DFT results

When an ordered monolayer of the thiol C11H25NS (R-SH → RS* + ½ H2, R = 11-aminoundecyl) on unmodified tungsten (110) (4.04 molecules/nm², 2 per cell) is calculated with optB88-vdW on rev-vdW-DF2 geometries (remark: not checked against measurements; noisy by about 0.05 eV), the Φ_bare is 5.07 eV.
When a Zn atom (bonded to 4 O at 1.90 to 2.03 Å) in non-crystalline Ga-Zn oxide of metal composition Ga:Zn = 1:1 (undefected host, quenched structure no. 5) is calculated with r²SCAN with semicore states (remark: such values missed their lab check; a learned potential made the glass), the zinc-67 quadrupolar coupling C_Q is 27.4 MHz.
When the band of the antisymmetric C-H stretch of CH3 bonded to N (the highest in wavenumber of 3 such; 3 modes per cell) at the reacting site after the step Si-H* + Hf(NMe2)4 → Si-Hf(NMe2)3* + HNMe2 on H-passivated 4H-SiC(0001) with one H per top-layer Si atom (simulation cell of 1.0 nm²) is calculated with r²SCAN+rVV10 (remark: the product may have lower forms), the min. harmonic freq. in the band is 3110 cm^-1 and the ν̃_harm of the band's highest-wavenumber component is 3115 cm^-1.
When a surface O atom (bonded to 2 H and Al; donating an H bond to O; 0.1 Å below the adsorbate-free surface's top heavy atom) beside reacted HBr (split into Br (on Al) and H (on O)) on OH-terminated α-Al2O3(0001) with terminal and bridging OH densities of 5.1 and 5.1 nm⁻², respectively (θ = 0.73 nm⁻²) is calculated with PBEsol ΔSCF on r²SCAN+rVV10 geometries (remark: its lab check passed, but had no case like this; other products may be lower), the binding energy E_b of the oxygen 1s level with respect to the vacuum level of the surface without adsorbates (calibrated to one measured line) is 539.52 eV and the E_B(O 1s) − E_B(substrate O 1s) is 3.01 eV.
We ran r²SCAN+rVV10 on a free-standing (101) slab of tetragonal (P42/nmc) ZrO2 with 6 cation layers (indexed on a 3.6 × 3.6 × 5.2 Å cell, with 2 H2O taken up on each face, doped with 1 Sr for Zr and 1 O vacancy per 45 Å² cell, dopants in the outermost cation layer) (remark: not checked against measurements) and found that its avg. effective CN of Sr is 6.8, its average Sr bond length is 2.488 Å, its ⟨q_Bader⟩ of Sr is 1.64 e, its minimum distance between Sr and the oxygen vacancy is 1.88 Å and its average change in bond vectors far from the dopants is 0.01 Å.
We ran LC-ωPBE-D3(BJ)/SMD//B3LYP-D4 on the cleavage of the Ge–O bond by HF in water for the Ge(OH)3-OGe(OH)3 cluster model of GeO2 (with 6 extra explicit water molecules and 1 M etchant, via an associative route) (remark: this method missed its lab check) and found that its Gibbs free energy of the reactant complex relative to the separated reactants at 25 °C is 14.1 kJ mol⁻¹, its G_rel of the 1st TS (forming Ge–F bond, 25 °C, zero at separated reactants) is 24.5 kJ mol⁻¹, its Gibbs free energy of the first intermediate (adduct) relative to the separated reactants at 25 °C is 14.9 kJ mol⁻¹, its Gibbs free energy change from the isolated reactants to the second transition state (hydrogen transfer) at 25 °C is 17.3 kJ mol⁻¹, its second-intermediate free energy referenced to the free reactants (adduct, 25 °C) is 17.6 kJ mol⁻¹ and its free energy at 25 °C of the third activated complex (cleavage of the Ge-O bond) with the separated reactants taken as zero is 24.2 kJ mol⁻¹.
When one Ne atom on free-standing monolayer 1H-MoS2 with a vacancy of one Mo and three of its S neighbours (cut from the upper face) (weakly bound on the upper side, at its physisorption minimum) is calculated with r²SCAN+rVV10 (remark: the defect has reconstructed, with an atom moved to another site), the M_tot (spin) is 0.00 Bohr magnetons.
When a Zn atom (bonded to 4 O; to 5 O without the defect; 2.68 Å from the defect) at an O vacancy with one H 2.7 Å away (charge -1; as H on metal; the missing O was bonded to 2 In and 2 Zn; the metals nearest to the vacant site are In at 1.7 Å, Zn at 1.9 Å, In at 2.0 Å, Zn at 2.7 Å and Ga at 3.6 Å) in amorphous 5:1:6 indium-gallium-zinc oxide is calculated with HSE06 on r²SCAN geometries (remark: such values missed their lab check; a learned potential made the glass; it may ionize in a larger cell; metals trap two of the electrons, and in HSE06 such forms are almost never as stable as charge +1), the zinc-67 quadrupolar coupling C_Q is -19.4 MHz.